{"compound": "orthorhombic Hf2AlRbS5O", "space_group": "Amm2", "method": "SevenNet-l3i5+D3(BJ) (machine-learned potential)", "K0 [GPa]": 74}
{"compound": "Sn3SSe5", "space_group": "R3", "method": "PET-OMat-S+D3(BJ) (machine-learned potential)", "K0 [GPa]": 38}
{"compound": "orthorhombic Re2MoO9 (rhenium molybdenum oxide)", "space_group": "Cmmm", "method": "MACE-MPA-0 (machine-learned potential)", "K0 [GPa]": 162}
{"compound": "AlIn7Te2Se3S3", "space_group": "P3m1", "method": "MACE-MPA-0+D3(BJ) (machine-learned potential)", "K0 [GPa]": 26}
{"compound": "monoclinic Hg3Cd2Se2Te3", "space_group": "Cm", "method": "MACE-MPA-0 (machine-learned potential)", "K0 [GPa]": 36}
{"compound": "monoclinic InGa2AlAs4 (indium gallium aluminum arsenide)", "space_group": "Cm", "method": "GGA-PBE", "K0 [GPa]": 58}
{"compound": "rhombohedral In7P5As2", "space_group": "R3m", "method": "GFN1-xTB (tight binding)", "K0 [GPa]": 63}
{"compound": "tetragonal Zn3F2Br4", "space_group": "I4/mmm", "method": "GGA-PBEsol", "K0 [GPa]": 39}
{"compound": "orthorhombic Al2GaIn5P6Sb2", "space_group": "Fmm2", "method": "PET-OMat-S (machine-learned potential)", "K0 [GPa]": 58}
{"compound": "monoclinic TaInS2Se2", "space_group": "P2_1/c", "method": "PET-OMAD-S (machine-learned potential)", "K0 [GPa]": 76}
{"compound": "CdZn5S5O", "space_group": "P3m1", "method": "DFT-LDA", "K0 [GPa]": 86}
{"compound": "tetragonal SnZrHf2Si4O16", "space_group": "P-4m2", "method": "GGA-PBEsol", "K0 [GPa]": 222}
{"compound": "rhombohedral ScZnAlO4 (scandium zinc aluminum oxide)", "space_group": "R3m", "method": "GGA-PBEsol", "K0 [GPa]": 186}
{"compound": "monoclinic ordered Hf0.5Zr0.5Cl4", "space_group": "P2", "method": "PET-OMat-S+D3(BJ) (machine-learned potential)", "K0 [GPa]": 11}
{"compound": "InAlSbP", "space_group": "Cm", "method": "PET-OMat-S+D3(BJ) (machine-learned potential)", "K0 [GPa]": 59}
{"compound": "Ag2InGaTe4", "space_group": "I-4", "method": "SevenNet-l3i5 (machine-learned potential)", "K0 [GPa]": 36}
{"compound": "monoclinic ordered AlAs0.5P0.5", "space_group": "Cm", "method": "PET-OMat-S (machine-learned potential)", "K0 [GPa]": 74}
{"compound": "monoclinic SnMg2GeN4", "space_group": "Pc", "method": "GGA-PBEsol", "K0 [GPa]": 139}
{"compound": "BaAg2GeSe4", "space_group": "I222", "method": "MACE-MPA-0 (machine-learned potential)", "K0 [GPa]": 30}
{"compound": "Ti2SiGe", "space_group": "C2/m", "method": "PET-MAD-S 1.6 (machine-learned potential)", "K0 [GPa]": 120}
{"compound": "trigonal Ti2Hf3SiC6", "space_group": "P31m", "method": "PET-OMAD-S (machine-learned potential)", "K0 [GPa]": 184}
{"compound": "tetragonal ordered LuSe0.5S0.5", "space_group": "P4/mmm", "method": "PBE+D3(BJ)", "K0 [GPa]": 102}
{"compound": "orthorhombic TiNi2Zn2SiO8", "space_group": "Imm2", "method": "rigid-ion Morse (force field)", "K0 [GPa]": 177}
{"compound": "orthorhombic Fe3Co intermetallic", "space_group": "Immm", "method": "PET-OMat-S (machine-learned potential)", "K0 [GPa]": 163}